Simulation summary

IrFe4 [No. 87], uniaxial strain ∥ [110]: +3%; HSE; D(E) averaged from about 0.2 eV below to about 0.2 eV above EF: 0.352 states/eV per atom; spin polarization near EF: -35.69 %; largest local spin magnetic moment μ_spin: 3.227 Bohr magnetons; energy relative to the unstrained structure: 5.208 meV/atom; σ_uniaxial (tensile > 0): 4.321 GPa
ordered Zr2.5Ti0.5Sn [No. 139], sheared by +4.5% between the [001] and [110] axes; HSE; D(E) averaged from about 0.2 eV below to about 0.2 eV above EF: 0.814 states/eV per atom; energy relative to the unstrained structure: 11.40 meV/atom; σ_shear: 3.784 GPa